Calculated properties

| formula | symmetry | functional | bulk modulus B$_0$ [GPa] |
|---|---|---|---|
| FeCo3B2 | Fmm2 | MACE-MPA-0 (machine-learned potential) | 235 |
| InGa2Al3SbP5 | R3 | PET-OMAD-S+D3(BJ) (machine-learned potential) | 76 |